Calculated properties

Task: estimate the r2SCAN+rVV10 result for anatase TiO2 with 1 Sn for Ti in 16 formula units (stress-free) (remark: this method missed its lab check; these methods wrongly put other TiO2 phases below rutile).
Answer: E$_{rel}$ (rutile reference) 13.9 meV per formula unit

Task: estimate the r2SCAN with a full core hole result for an O atom (of a hydroxyl; neighbours In at 2.17 Å (which has 5 O), Zn at 2.26 Å (6 O), In at 2.27 Å (5 O); H at 0.971 Å; 0.97 Å from the defect) at interstitial H (charge +1; as a hydroxyl; nearest metals In at 2.5 Å, In at 2.6 Å, Zn at 2.7 Å, In at 2.8 Å and Zn at 2.8 Å) in amorphous In-Ga-Zn oxide (In:Ga:Zn = 1:1:2) (remark: such values missed their lab check; a learned potential made the glass).
Answer: oxygen K-edge absorption threshold shift ΔE relative to the same atom in the absence of the defect 1.87 eV and O K-edge XAS centroid shift vs. the same atom in the defect-free structure 0.92 eV

Task: estimate the DFT-LDA result for wurtzite-type Ga$_{0.75}$Sc$_{0.25}$N with yttrium substituted on 4.17% of the cation sites (stress-free, one quasi-random Ga34Sc12Y2N48 cell, lowest unconstrained path found for polarization reversal in 48 formula units) (remark: not checked against measurements).
Answer: energy barrier to polarisation reversal, ΔE$_b$ 85.0 meV per formula unit

Q: What does DFT (PBEsol) give for NaCl-type GaN with Sc substituting 16.7% of the cations (stress-free, one quasi-random Ga40Sc8N48 cell)?
A: The lattice parameter a is 4.269 angstrom.

Q: What does harmonic transition-state theory on optB88-vdW//rev-vdW-DF2 give for the elementary step C$_2$H$_5$* + * → CH$_3$CH* + H* on Ru(10-15) (remark: the same calculation in rev-vdW-DF2 missed its lab check on barriers)?
A: The log10 k$_{fwd}$ (s⁻¹) at 200 °C is 9.7, the log10 k$_{fwd}$ (s⁻¹) at 300 °C is 10.4, the log10 k$_{fwd}$ (s⁻¹) at 400 °C is 10.9 and the base-10 logarithm of the per-site reverse rate constant in s⁻¹ at 300 °C and unit coverages is 6.8.

Q: What does transition-state theory on r2SCAN+rVV10 give for the reaction [C6H6N]* + Ru(EtCp)2 → EtCp* + [C6H6N]Ru(EtCp)* (Ru(EtCp)2 = bis(ethylcyclopentadienyl)ruthenium) at a full inhibitor layer of aniline (bound by aniline → C6H6N* + ½ H2; 4.5 per nm²), less one molecule per cell, on bare TiN(100) (1.78 nm² cell, gas at 10 Pa) (remark: not checked against measurements; a lower path may exist; from a constrained structure, not a true saddle; its electronic state is in doubt; with estimated vibrations)?
A: The Arrhenius activation energy of the reaction from the adsorbed state at 250 °C is 4.88 eV, the log10 A (s⁻¹), reaction from the adsorbed state, 250 °C is 13.5 and the log10 k$_{fwd}$ (k$_{fwd}$ in s⁻¹, adsorbed reactant) at 250 °C is -33.6.

Q: What does r2SCAN+rVV10 give for SiH3Cl adsorbed on Si(100)-(2×1), with one H on each dimer atom (coverage 0.85 per nm², intact) (remark: not checked against measurements)?
A: The adsorption energy (negative if bound) is -0.26 eV.

Task: estimate the DLPNO-CCSD(T)/CBS//B3LYP-D4 plus ωB97M-V/SMD solvation result for Si(OH)F$_2$–OSiH$_3$ + H$_3$O⁺(aq) (Si–O acid hydrolysis, SiO$_2$ cluster model) (3 further explicit waters, etchant at 1 mol/L, associative path) (remark: this method missed its lab check; probably too high, as the hydronium must stay beside the bond).
Answer: ΔG‡ at 25 °C (maximum rise in G from the reactants or any prior minimum) 82.8 kJ mol⁻¹ and log10 of the per-bond transition state theory rate in s⁻¹ at 25 °C in 1 M etchant -1.7